Computed values

- La-Mg-Ir-Au compound La3Mg3Ir2Au in #189: r²SCAN total DOS at the Fermi energy calculated with SOC 0.66 per eV per atom